First-principles data

Sc$_4$In$_3$YTe$_4$ (I4mm) by r2SCAN+rVV10 (remark: doubtful: it includes the strain energy of another functional's geometry) => energy of mixing from YScTe and InScTe in the P4/nmm structure 68.75 meV/atom